We ran r2SCAN+rVV10 on copper aluminum oxide (01-12) (R-3m) on a lead zirconate (001) (Pbam) substrate and found that its work of interfacial separation is 1.88 J m-2, its shortest nearest-neighbour distance across the interface is 1.92 Å and its interfacial dipole energy is 1.48 eV. We ran r2SCAN+rVV10 on Pnma MoO3(100) on Pm-3m Na3OCl(110) and found that its work of interfacial separation is 0.70 J m-2, its shortest nearest-neighbour distance across the interface is 2.23 Å and its interfacial dipole energy is 3.61 eV. When In(101) on B-ended ZrB2(0001) (aluminium diboride structure) is calculated with r2SCAN+rVV10, the work of separation (WoS) is 2.53 J m-2, the W_ad (capped at 2γ_metal) is 1.03 J m-2, the angle of contact is 0 ° and the interlayer distance at the interface is 2.22 Å. We ran r2SCAN+rVV10 on P42/mnm NiF2(100) on R-3m KLuS2(10-11) and found that its work of interfacial separation is 0.99 J m-2, its shortest nearest-neighbour distance across the interface is 2.10 Å and its interfacial dipole energy is 1.64 eV. When the interface between CuAu(101) and tungsten dioxide (111) (tugarinovite type) is calculated with r2SCAN+rVV10, the work of separation (WoS) is 1.50 J m-2, the W_ad (capped at 2γ_metal) is 1.50 J m-2, the angle of contact is 86 ° and the interlayer distance at the interface is 1.99 Å. We ran r2SCAN+rVV10 on tellurium dioxide (101) (P41212) on a calcium carbonate (0001) (R-3c) substrate and found that its work of interfacial separation is 1.01 J m-2, its shortest nearest-neighbour distance across the interface is 2.25 Å and its interfacial dipole energy is 0.97 eV. When divanadium carbide (010) (Pbcn) on a disilicon dinitride oxide (010) (Cmc21) substrate is calculated with r2SCAN+rVV10 (remark: this method failed a lab check: work of separation), the work of interfacial separation is 3.83 J m-2. We ran r2SCAN+rVV10 on C2/m Ni3Sn4(20-1) on Cmcm CaSO4(100) (remark: this method failed a lab check: work of separation) and found that its work of interfacial separation is 0.34 J m-2. When ScAlN2(100) (Pmc21) [wurtzite (11-20)] on a copper zinc silicon sulfide (110) (Pmn21) substrate is calculated with r2SCAN+rVV10, the work of interfacial separation is 1.36 J m-2, the shortest nearest-neighbour distance across the interface is 1.90 Å and the interfacial dipole energy is -1.83 eV. When SrPd2(110) (Fd-3m) on a cobalt monosilicide (110) (P213) substrate is calculated with r2SCAN+rVV10, the work of interfacial separation is 2.92 J m-2, the shortest nearest-neighbour distance across the interface is 2.25 Å and the work function difference (SrPd2 minus CoSi) is -1.22 eV. When Fddd Ag2SO4(011) on Fd-3m ZnCr2O4(110) is calculated with r2SCAN+rVV10, the work of interfacial separation is 1.56 J m-2, the shortest nearest-neighbour distance across the interface is 2.03 Å and the interfacial dipole energy is -0.61 eV. When the interface between rhenium(0001) and Hf-terminated strontium hafnate (101) (orthorhombic perovskite type) is calculated with r2SCAN+rVV10 (remark: this method failed a lab check: a work of adhesion's change between two substrates), the work of separation (WoS) is 1.58 J m-2, the W_ad (capped at 2γ_metal) is 1.58 J m-2 and the angle of contact is 121 °.